DFT results

Compound & Symmetry & Method & Result \\
\hline
monoclinic C9H16BF4FeN5O3 & Cc & r2SCAN+rVV10 & ΔEf -0.53 eV per atom \\
cubic ScRuRhGa intermetallic & F-43m & DFT-r2SCAN & PDOS(EF) of scandium 3d orbitals per eV per atom of Sc 0.44; PDOS(EF) of ruthenium 4d orbitals per eV per atom of Ru 0.92; PDOS(EF) of rhodium 4d orbitals per eV per atom of Rh 0.38; PDOS(EF) of gallium 4s orbitals per eV per atom of Ga 0.12; PDOS(EF) of gallium 4p orbitals per eV per atom of Ga 0.41 \\